Calculated properties

crystal & system & method & remark & core-level C 1s binding energy (from the Fermi level, calibrated to one measured line) [eV] \\
\hline
Ru(0001) with one hcp-bound O atom per four top-layer Ru atoms (2×2 periodicity) & C atom (bonded to 3 H and Si; C-Si 1.89 Å; one of 2 alike) of intact adsorbed SiMe3(NHSiMe3), adsorbed at an areal density of 0.99/nm² & PBEsol ΔSCF on r2SCAN+rVV10 geometries & its lab check passed, but had no case like this & 283.51 \\